MgRh2S4 [Fd-3m], (110) surface by r²SCAN (remark: may be polar) → surface energy 1.17 J/m2
rhombohedral In2N3Zr5 (01-12) [R-3m, No. 166] by r²SCAN → surface energy 1.49 J/m2
rhombohedral AlSe (11-20) [R3m, No. 160] by r2SCAN+rVV10 → surface energy 0.87 J/m2
orthorhombic Bi2Ca3O (110) [Cmcm, No. 63] by r2SCAN+rVV10 → surface energy 0.69 J/m2
cubic LaAlO3 [Pm-3m], (210) surface by r²SCAN → surface energy 1.71 J/m2
rhombohedral Hg3In4S (01-15) [R-3m, No. 166] by r2SCAN+rVV10 → surface energy 0.54 J/m2
trigonal O9Sn4Sr (02-21) [P321, No. 150] by r²SCAN → surface energy 0.91 J/m2
orthorhombic Ge2SrZn4 (010) [Cmmm, No. 65] by r²SCAN → surface energy 0.77 J/m2
hexagonal Ga3Y5 (11-22) [P6_3/mcm, No. 193] by r²SCAN → surface energy 1.08 J/m2
orthorhombic B6Rh8Sr3 (013) [Fmmm, No. 69] by r²SCAN → surface energy 1.63 J/m2
Sc2W3O12 [Pbcn], (100) surface by r²SCAN → surface energy 0.40 J/m2
rhombohedral CdHgSeTe (01-18) [R3m, No. 160] by r2SCAN+rVV10 → surface energy 0.32 J/m2
monoclinic CuNbO3 (110) [C2/m, No. 12] by r2SCAN+U → surface energy 0.59 J/m2
cubic Al7Cr (331) [Fm-3m, No. 225] by r²SCAN → surface energy 1.15 J/m2
Na5AsSe4Br2 [Amm2], (010) surface by r2SCAN+rVV10 → surface energy 0.33 J/m2
Hf4AlSi [I422], (111) surface by r2SCAN+rVV10 → surface energy 2.48 J/m2
triclinic AlCu5Pt4 (02-1) [P-1, No. 2] by r²SCAN → surface energy 1.66 J/m2
Zr2Si [I4/mcm], (111) surface by r2SCAN+rVV10 → surface energy 2.42 J/m2
orthorhombic Co6Mn5Si (001) [Immm, No. 71] by r²SCAN → surface energy 2.33 J/m2
Sc4GeTe3 [Cmmm], (201) surface by r2SCAN+rVV10 → surface energy 0.65 J/m2
rhombohedral Ca3MnNiO6 (12-32) [R-3c, No. 167] by r²SCAN → surface energy 1.36 J/m2
rhombohedral CaIn10O16 (10-11) [R3m, No. 160] by r²SCAN (remark: may be polar) → surface energy 1.09 J/m2
trigonal AcHf2N3 (01-12) [P-3m1, No. 164] by r²SCAN → surface energy 1.20 J/m2
monoclinic Cd3Ga2Te6 (21-1) [C2, No. 5] by r²SCAN → surface energy 0.31 J/m2